Simulation summary

1. Rb2C2O4 (Pbam), (201) surface: r2SCAN surface energy σ 0.23 J/m2
2. Sc4Ru3Ga (Im-3m), (321) surface: r2SCAN surface energy σ 1.89 J/m2
3. AlSbO4 (aluminum antimonate) (P21212), (021) surface plane: r2SCAN+rVV10 surface energy σ 1.96 J/m2
4. intermetallic Rh3Zn4(11-20) surface (R-3): r2SCAN surface energy σ 1.91 J/m2
5. Ga2AlN3 (Imm2), (132) surface: r2SCAN surface energy σ 2.20 J/m2
6. BaO (barium oxide) (P63/mmc), (10-10) surface plane: r2SCAN surface energy σ 0.58 J/m2
7. scandium titanium oxide (ScTi8O6) (P2/c), (101) surface plane: r2SCAN surface energy σ 1.58 J/m2
8. spinel ZnFe2O4 (Fd-3m), (100) surface: r2SCAN+U surface energy σ 1.31 J/m2
9. Be3GeTe5(010) surface (P1): r2SCAN+rVV10 surface energy σ 0.54 J/m2
10. ReB3 (P-6m2), (21-30) surface: PBEsol surface energy σ 3.66 J/m2
11. WTeSe (R3m), (0001) surface: r2SCAN+rVV10 surface energy σ 0.21 J/m2
12. Cu6GaGe (P4/mmm), (001) surface: r2SCAN surface energy σ 1.39 J/m2